Simulation summary

compound, symmetry, system, theory, remark, result
CO on bare Ge(111)-(2×2) featuring adatoms and rest atoms, -, "coverage 0.60 per nm², reacted: its C on 2 Ge, inserted into a surface bond, and in the surface 1 Ge-Ge bond opened", r²SCAN+rVV10, this method missed its lab check; other products may be lower, adsorption energy of the reacted state relative to the gas-phase molecule (negative if exothermic) -0.41 eV
alpha-Al2O3, R-3c, "Ca on Al's site next to Ge on Al's site, charge +1, spin 1/2, about C1 symmetry, nucleus: Al with 6 O at 1.80 to 2.01 Å, 1.99 Å from the atom with the most spin", r²SCAN on HSE06 geometries, "the sign means little, as η is near 1", e²qQ/h of ²⁷Al -3.84 MHz
clean GaN (10-10) facet, -, "reaction Zn(C2H5)2(g) → ZnC2H5* + C2H5* (dissociative adsorption; ZnC2H5 goes to the N atom and C2H5 to the Ga atom) at two top atoms that face each other across a trough (bare Ga and bare N), periodic surface cell, 1.32 nm²", r²SCAN+rVV10, -, "zero-point correction to ΔE_rxn, from the separated reactants to the product 0.02 eV"
decomposition of surface-bound MoCl4 to surface-bound MoCl3 and Cl on Mo(321) with 7.2 coadsorbed CH3 per nm², -, cell cross-section 1.11 nm^2, harmonic transition-state theory on optB88-vdW//rev-vdW-DF2, "the same calculation in rev-vdW-DF2 missed its lab check on clean surfaces' barriers; the layer rearranges into a higher form than its reference, and a lower one may exist; an adsorbed state may be short-lived; the saddle has no imaginary mode on a rigid slab; the search may have missed a lower arrangement of the layer; may be too fast, as any rise to the separated fragments isn't counted", log10 of the forward rate coefficient in s⁻¹ at 200 °C 9.4; log10 of the forward rate coefficient in s⁻¹ at 300 °C 10.1; log10 of the forward rate coefficient in s⁻¹ at 400 °C 10.5